Simulation summary

the aqueous equilibrium [Sr(H2O)9]²⁺ + H2PO4⁻ ⇌ [Sr(H2PO4)(H2O)7]⁺ + 2 H2O, ligand, in any protonation state: phosphate by r²SCAN-D4/SMD//B3LYP-D4 with no outer waters (remark: the same calculation in ωB97M-V/SMD missed its lab check; the method's mean absolute error on like measurements is 8.8 log units) => log stability constant (log₁₀ K) at 25 °C 3.1